Computed values

Calculations on the reaction AlHCl* → AlCl* + H* on Al-terminated RuAl(100) with harmonic transition-state theory on RPBE//rev-vdW-DF2 yield a log10(k_f/s⁻¹) at 200 °C of 4.0, a log10(k_f/s⁻¹) at 300 °C of 5.6, a log10(k_f/s⁻¹) at 400 °C of 6.7 and a common logarithm of the rate constant of the back reaction in s⁻¹ per site, at 300 °C and unit coverages of 9.6.

With DFT (r2SCAN), we obtain for Pca2₁ HfO₂ with 3.12% La on cation sites and 1.56% F on anion sites (stress-free, one Hf₃₁LaO₆₃F SQS, homogeneous ferroelectric reversal along the tetragonal-mediated path) (remark: the same calculation in r2SCAN+rVV10 missed its lab check; the tetragonal structure is distorted; real films switch at far lower fields) a homogeneous-switching coercive field from the path's steepest slope, forward of 19.7 MV/cm and an E_c,int from the path's maximum slope, backward direction of 19.0 MV/cm.

With HSE06 on r2SCAN geometries, we obtain for an O atom (bonded to 4 Zn; 2.92 Å from the defect) at interstitial H (charge -1; as H on metal; nearest metals Zn at 1.6 Å, Zn at 1.7 Å, Ga at 2.3 Å, Zn at 2.9 Å and Zn at 3.0 Å) in amorphous In-Ga-Zn oxide (In:Ga:Zn = 1:3:6) (remark: such values missed their lab check; a learned potential made the glass; usually not the lowest form at this charge) a ¹⁷O QCC (C_Q) of -1.36 MHz.

With DD-PBE0, we obtain for self-trapped holes (a peroxide at charge +2) in amorphous In-Ga-Zn oxide (In:Ga:Zn = 2:1:1) (on atoms within a few Å of an O site at the top of the valence band, originally bonded to Zn at 1.90 Å, Ga at 1.97 Å, In at 2.05 Å) (remark: a learned potential made the glass; not checked against measurements, and a related check on crystals missed; one site in one model) an E_c − ε(+2/0) of 1.87 eV and an ε(+2/0) − E_v of 1.37 eV.

Calculations on an O atom (bonded to 1 In and 2 Ga; 3.68 Å from the defect) at an O vacancy (charge +2; the missing O was bonded to 1 In, 1 Ga and 1 Zn; nearest metals In at 2.4 Å, Zn at 2.4 Å, Ga at 3.2 Å, Ga at 3.3 Å and In at 3.4 Å) in amorphous multicomponent oxide with In, Ga and Zn cations in a mole ratio of 1:3:2 with HSE06 on r2SCAN geometries (remark: such values missed their lab check; a learned potential made the glass; includes a lasting rearrangement of the glass) yield a ¹⁷O QCC (C_Q) of 6.15 MHz.

With r2SCAN+rVV10, we obtain for a free-standing (001) film of 10 cation layers cut from rutile (P42/mnm) SnO2 (bare) (remark: this method missed its lab check) a relative change in interlayer spacing from the bulk value for cation layers 1 and 2 (layer 1 at the surface, mean of the two faces) of -20.8 %, a relative change in interlayer spacing from the bulk value for cation layers 2 and 3 (layer 1 at the surface, mean of the two faces) of 13.2 %, a relative change in interlayer spacing from the bulk value for cation layers 3 and 4 (layer 1 at the surface, mean of the two faces) of -7.6 %, a relative change in interlayer spacing from the bulk value for cation layers 4 and 5 (layer 1 at the surface, mean of the two faces) of 5.4 % and a relative change in interlayer spacing from the bulk value for cation layers 5 and 6 (layer 1 at the surface, mean of the two faces) of -4.6 %.

Calculations on O penetration into Rh(111) (5.3 O/nm² (3/cell), weakest-bound adatom, surface → subsurface (≤ 2.15 Å deep), most stable site of each, rest on the surface) with BEEF-vdW + harmonic transition-state theory on rescaled rev-vdW-DF2 geometries and vibrations (remark: not checked against measurements) yield a log₁₀(k/s⁻¹) at 200 °C of -9.8, a log₁₀(k/s⁻¹) at 300 °C of -5.8 and a log₁₀(k/s⁻¹) at 400 °C of -3.1.

With RPBE//rev-vdW-DF2, we obtain for cyclo[C(C(CH₂)(CH₃))CHCHC(CH₃)CHCH]* → cyclo[C(C(CH₂)₂)CHCHC(CH₃)CHCH]* + H* on Ru(101̄5) a forward activation barrier from the adsorbed reactant of 0.77 eV and a transition-state energy referenced to the vapour-phase reactant of -0.93 eV.

Calculations on the reaction Co(CH3CH(CH2)CH3)(tmeda)Cl* + H* → Co(tmeda)Cl* + CH3CH(CH3)CH3* on Al/Co-terminated CoAl(110) (tmeda: tetramethylethylenediamine) with harmonic transition-state theory on rev-vdW-DF2 (remark: this method missed its lab check on barriers; the barrier may be far too high, as the path may not begin at the reactant's lowest pose; the path may not begin at the reactant's pose; further bonds break past the saddle) yield a common logarithm of the rate constant of the back reaction in s⁻¹ per site, at 300 °C and unit coverages of 0.2.

With PBE0-D3(BJ)//ωB97X-D3(BJ), we obtain for the gas-phase ion-pair formation e⁻ + Me2C=CH2 → CH3CCH2⁺ + CH3⁻ + e⁻ (parent molecule: isobutene) (remark: not checked against measurements) a thermodynamic energy threshold E_thr at 0 K of 11.69 eV.

Calculations on the reaction Mo((CH3)3CN)(N(CH3)2)2* → Mo((CH3)3CN)(N(CH3)2)* + N(CH3)2* on Mo(111) with optB88-vdW//rev-vdW-DF2 (remark: this method puts whole depositions too far uphill) yield a ΔE_rxn (species adsorbed separately) of -0.56 eV.

Calculations on near-interface trivalent silicon (two N back bonds, one O back bond), Si₂N₂O on Si(001) (3.5 Å into the amorphous Si2N2O from interface 1, total charge 0, reaction: Si• + HF → Si-F + H) with HISS + transition-state theory with a kT/h prefactor (remark: one path at one site in one model; the released atom ends up bonded, not free; an end point may not be fully relaxed; not checked against measurements) yield a base-10 logarithm of the zero-point-corrected forward rate in s⁻¹ at 125 °C of 1.5, a base-10 logarithm of the zero-point-corrected forward rate in s⁻¹ at 400 °C of 6.4, a log10 of the ZPE-corrected reverse rate constant in s⁻¹ at 125 °C of -6.7 and a log10 of the ZPE-corrected reverse rate constant in s⁻¹ at 400 °C of 1.5.

With B2GP-PLYP-D3(BJ)//ωB97X-D3(BJ), we obtain for the gas-phase dissociation InBr3(NHMe2) → InBr2(NHMe2) + Br (remark: not checked against measurements) a 0 K bond dissociation energy of 3.54 eV.

With harmonic transition-state theory on r2SCAN+rVV10//rev-vdW-DF2, we obtain for cleavage of chlorine from surface-bound SiCl₂F, with SiClF and Cl both staying adsorbed, on CoSi₂(111) terminated by silicon (remark: the same calculation in rev-vdW-DF2 missed its lab check on barriers) a log10(k_f/s⁻¹) at 200 °C of 9.6, a log10(k_f/s⁻¹) at 300 °C of 10.1, a log10(k_f/s⁻¹) at 400 °C of 10.5 and a common logarithm of the rate constant of the back reaction in s⁻¹ per site, at 300 °C and unit coverages of 10.2.

Calculations on gaseous RhCp(cod)⁻ (doublet, anion of: (1,5-cyclooctadiene)(cyclopentadienyl)rhodium) with ωB97X-D3(BJ) (remark: the ion is at best metastable) yield a ZPVE of 7.157 eV.

Calculations on ZrBr₃ (zirconium tribromide) [P6₃/mcm, No. 193] with rev-vdW-DF2 (remark: not checked against measurements; has imaginary modes; open d shells are described poorly without a U) yield a ΔH_f (from solid Zr and Br₂ gas) of -1.64 eV/atom.

With r2SCAN+rVV10//rev-vdW-DF2, we obtain for SiH₃ adlayer on the Si-terminated WSi₂(112) surface (tetragonal phase) (A = 1.24 nm²) (remark: not checked against measurements) an E_f per adsorbate at 2.4 nm⁻² (average, referenced to SiH₄(g) and H₂(g)) of -0.85 eV, an E_f per adsorbate at 3.2 nm⁻² (average, referenced to SiH₄(g) and H₂(g)) of -0.83 eV, an E_f per adsorbate at 4.0 nm⁻² (average, referenced to SiH₄(g) and H₂(g)) of -0.77 eV, an E_f per adsorbate at 4.8 nm⁻² (average, referenced to SiH₄(g) and H₂(g)) of -0.79 eV, an E_f per adsorbate at 5.6 nm⁻² (average, referenced to SiH₄(g) and H₂(g)) of -0.66 eV and an E_f per adsorbate at 6.4 nm⁻² (average, referenced to SiH₄(g) and H₂(g)) of -0.59 eV.

Calculations on aqueous Si-N acid hydrolysis of Si(OH)₃-NH₂ (SiN cluster model) with H₃O⁺ (microsolvated by 3 extra waters, 1 mol/L etchant, associative route) with PBE0-D3(BJ)/SMD//B3LYP-D4 (remark: this method missed its lab check; the change with temperature is unreliable; ωB97M-V's Si-N barriers are far below those from measured etch rates) yield a log₁₀(k_TST/s⁻¹) per bond (80 °C, [etchant] = 1 M) of 8.4 and a log₁₀(k_TST/s⁻¹) per bond (160 °C, [etchant] = 1 M) of 7.7.

Calculations on an In atom (bonded to 6 O; 3.41 Å from the defect) at an O vacancy holding one H (charge -1; as H on metal; the missing O was bonded to 2 In and 1 Ga; nearest metals In at 2.0 Å, In at 2.0 Å, In at 3.4 Å, In at 3.4 Å and In at 3.5 Å) in a-InGaO (In:Ga = 3:1) with DFT (r2SCAN) (remark: not checked against measurements; a learned potential made the glass; metals trap two of the electrons, and in HSE06 such forms are almost never as stable as charge +1; without the cell's charged background, about 0.2 eV higher per unit of positive charge; with the core hole its sign may differ) yield an In 1s binding energy shift in the initial-state approximation, relative to the In mean in the pristine film of -0.11 eV and an In 1s BE shift (initial state only, same atom, defective minus pristine) of -0.25 eV.

Calculations on Y-O bond breaking by HF(aq) plus H₃O⁺(aq) in Y₂O₃ modeled as an Y(OH)₂(H₂O)-OY(OH)₂(H₂O) cluster (reactants plus 3 explicit H2O, preformed etchant complex conc. 1 M, incoming group attaches to the metal first) with ωB97M-V/SMD//B3LYP-D4 (remark: this method missed its lab check; rough, as its top isn't a saddle; the metal has fewer neighbors than in many solids, so may react far more easily than its film; the metal may hold too few waters; ωB97M-V's barriers on metals are below measured ones; forms with a further bridge, which can be much lower, were left out) yield a Gibbs free energy barrier at 25 °C (largest rise from the reactants or any preceding minimum) of 39.0 kJ mol⁻¹ and a common logarithm of the transition-state theory (TST) rate per bond per second with 1 molar pre-associated etchant at 25 °C of 6.0.

With DFT (r2SCAN), we obtain for an H interstitial near where Al₂O₃ meets the (0001) face of GaN (0.8 Å into the GaN from interface 2, the N face, (000-1), of GaN against Al2O3, bonded to 1 N at charge +1, bonded to 3 Al at charge -1, Fermi level at the VBM of GaN, against H2 molecules) (remark: one site in one model; the H stays a proton, with its electrons on the stack's own atoms; not checked against measurements) a formation energy of the defect with charge q = 0 of 2.50 eV.

With harmonic transition-state theory on optB88-vdW//rev-vdW-DF2, we obtain for the reaction CF2C(O)CHC(CF3)O* → CF2C(O)CHC(CF2)O* + F* on Cu(111) (remark: the same calculation in rev-vdW-DF2 missed its lab check on barriers) a log10(k_f/s⁻¹) at 200 °C of 4.8, a log10(k_f/s⁻¹) at 300 °C of 6.2, a log10(k_f/s⁻¹) at 400 °C of 7.3 and a common logarithm of the rate constant of the back reaction in s⁻¹ per site, at 300 °C and unit coverages of 8.1.

With rev-vdW-DF2, we obtain for the reaction CH2CH* → C2H2* + H* on Al/Ir-terminated IrAl(110) (remark: not checked against measurements) a ΔE_rxn (species adsorbed separately) of -0.55 eV.

Calculations on the gas-phase dissociative electron attachment e⁻ + nBuOH → nBu + OH⁻ (parent molecule: 1-butanol) with r2SCAN-D4//ωB97X-D3(BJ) (remark: not checked against measurements) yield a thermodynamic energy threshold E_thr at 0 K of 2.07 eV.

Calculations on the asymmetric 40.5° grain boundary (5 -14 3)/(-5 -13 6) (Σ23) in fcc Ag with RPBE (remark: not checked against measurements) yield an E_GB of 0.47 J m⁻².

Calculations on a V_In center in bixbyite indium(III) oxide [Ia3̄, No. 206] (charge +1, spin 1, on the In site with 6 O at a mean 2.19 Å, about C1 symmetry, nucleus: In with 6 O at 2.13 to 2.20 Å, 2.17 Å from the atom with the most spin) with hybrid DFT (HSE06) (remark: a lower, rearranged state exists; the state is in doubt; the isotropic part lacks core polarization) yield a smallest-magnitude principal value of the ¹¹⁵In hyperfine tensor of -59.0 MHz, a ¹¹⁵In A-tensor principal component (middle in magnitude) of -60.0 MHz and a largest-magnitude principal value of the ¹¹⁵In hyperfine tensor of -60.7 MHz.

With ωB97M-V/SMD//B3LYP-D4 with 12 explicit outer waters, we obtain for aqueous [Fe(OH)4]⁻ (tetrahedral, sextet) a mean sum of IAO partial charges on the outer water molecules of -0.38 e.

Calculations on bis(ethylcyclopentadienyl)ruthenium adsorbed on a full inhibitor layer of trimethoxy(phenyl)silane (bound by SiPh(OMe)3 + H* → SiC8H11O2* + CH4O; 2.1 per nm²) on amorphous SiO2 with 4.1 OH per nm² (1.45 nm² cell) with ωB97M-V//r2SCAN+rVV10 (remark: not checked against measurements; one patch of a glass that a learned potential made; the slab has a lower form) yield an E_ads of the molecule (negative = bound) of -0.88 eV.

Calculations on the transition state of the gas-phase reaction HfI4 + Si(OH)3(Si(OH)3) → Hf(Si(OH)3)I3 + SiI(OH)3 (singlet path; second reactant: a molecular model of an oxygen vacancy, which is an Si-Si bond; surface modeled: silica) with ωB97X-D3(BJ) (remark: another of the model's groups binds in the highest saddle, which may lie too low) yield a distance between the Hf and I atoms of the bond being broken of 2.99 Å, a Hf-I Mayer bond order (breaking bond) of 0.45, a breaking Si-Si bond distance of 3.18 Å, a Mayer bond order of the scissile Si–Si bond of 0.10, a length of the developing hafnium–silicon bond of 2.66 Å and a Mayer bond order of the forming Hf-Si bond of 0.81.

Calculations on polar orthorhombic Hf₀.₅Zr₀.₅O₂ (space group 29) with cation-site Sr at 9.38% and compensating O vacancies on 4.69% of the O sublattice (fully relaxed (zero stress), one Zr₁₅Hf₁₄Sr₃O₆₁ SQS realization, single ferroelectric domain, Voigt axes 1 ∥ long lattice vector and 3 ∥ P counted from fluorite) with DFT (r2SCAN) (remark: not checked against measurements) yield an e33 piezoelectric coefficient of -1.16 C/m2, an e31 piezoelectric coefficient of -0.83 C/m2, an e32 piezoelectric coefficient of -1.17 C/m2, an e15 piezoelectric coefficient of 0.13 C/m2 and an e24 piezoelectric coefficient of 0.61 C/m2.

Calculations on the aqueous cleavage of the Si-Si bond of Si(SiH3)2(OH)-SiH3 (a cluster model of silicon) by NH2O⁻ (3 further explicit waters, etchant at 1 mol/L, associative path) with ωB97M-V/SMD//B3LYP-D4 (remark: this method missed its lab check) yield a product complex (PC) electronic energy relative to infinitely separated reactants of -156.8 kJ mol⁻¹.

Calculations on a Hᵢ center in wurtzite zinc oxide (+1 charge state, 1 × 10²⁰ defects per cm³, excluding phonon scattering by free carriers) with r2SCAN + T-matrix and Boltzmann transport (remark: this method missed its lab check on dopants that give free carriers; the defect's scattering is probably a little low; rough, as an atom is too loosely held to be harmonic) yield a mode-averaged phonon-defect scattering rate at 1.5 THz with only the interatomic force constants (IFCs) perturbed of 150 ns⁻¹, a mode-averaged phonon-defect scattering rate at 2 THz with only the interatomic force constants (IFCs) perturbed of 74 ns⁻¹, a mode-averaged phonon-defect scattering rate at 3 THz with only the interatomic force constants (IFCs) perturbed of 56 ns⁻¹ and a mode-averaged phonon-defect scattering rate at 4 THz with only the interatomic force constants (IFCs) perturbed of 53 ns⁻¹.